Computed values

Crystal  Symmetry  System  Theory  Remark  Result
Cu2Pt  I41/amd  (001) slab, 11.1 Å film  r2SCAN  -  mean distance to the nearest neighbour 2.582 Å; distance between the film's outermost nuclei 9.196 Å; shortest distance between two atoms 2.566 Å
SnGe  R3m  neutral Ge vacancy (site 1 of 4), 32-atom cell  rSCAN  -  density of states within about 0.4 eV of the Fermi level 0.165 states/eV per atom
Ag2CO3  P-6  B substituting for C (site 1 of 3), 1 in 6  r2SCAN  -  lattice constant a 9.069 Å; lattice constant c 3.255 Å; mean distance from the doped site to its 3 nearest neighbours 1.373 Å; change in volume per atom -0.456 %
Sn5In4  I4/mmm  Pb_Sn defect (next to 8 In and 4 Sn), 1 in 15  optB88-vdW  doubtful  density of states within about 0.4 eV of the Fermi level 0.466 states/eV per atom
NaLiTa2S4  P-3m1  neutral Ta-on-Na antisite, 72-atom cell, from the pure elements  MACE-MPA-0 (machine-learned potential)  -  formation energy 3.9 eV
AuTi4AsN2  P-6m2  (11-20) slab, 7.7 Å film  rev-vdW-DF2  doubtful: it includes the strain energy of another functional's geometry  surface energy 2.0 J/m2
Al3In4P4As3  Cm  S_As defect (site 2 of 3), 1 in 9  r2SCAN+SOC  doubtful: it includes the strain energy of another functional's geometry  substitution energy 0.2 eV
In2Ga4Te5Se  -  sheet  EV93  doubtful  electron affinity 3.1 eV
FeHgC4N4S4  I-4  B_C defect, 25% B  PBEsol+DMFT  -  largest lasting moment of a d shell in the paramagnet 4.529 μB; largest instantaneous moment of a d shell 4.577 μB
Cu3Ca2Ge  P63/mmc  neutral Vac_Ge defect, 36-atom cell  HSE06  -  density of states within about 0.4 eV of the Fermi level 0.338 states/eV per atom
Au2InSb  P-6m2  (11-20) slab, 4.3 Å film  LDA  doubtful: it includes the strain energy of another functional's geometry  surface energy 0.9 J/m2
Y2ScIrGa3SnGe  Pm  -  r2SCAN  -  mean distance from Ge to its 9 nearest neighbours 2.889 Å; mean distance from Sn to its 9 nearest neighbours 2.973 Å
ZnKRbGe  Amm2  -  PBEsol  -  lattice constant a 6.158 Å; lattice constant b 10.62 Å; lattice constant c 7.823 Å; density 3.410 g/cm³; mean distance to the nearest neighbour 2.994 Å; mean distance from Ge to its 2 nearest neighbours 2.406 Å
Ga4CoRu2Sc  R-3m  (11-20) slab, 10.6 Å film  HSEsol  -  calculated band gap 0.0 eV
W3MoS5Te3  Cm  neutral W-on-Te antisite (site 3 of 3), 24-atom cell  rVV10  -  calculated gap between filled and empty levels 0.000 eV
AuCuIn2Sn4  P3m1  neutral Sn vacancy (next to 3 Au and 3 Cu), 32-atom cell  r2SCAN  -  mean outward shift of the defect site's first shell of neighbours 0.068 Å; largest shift of a host atom 0.306 Å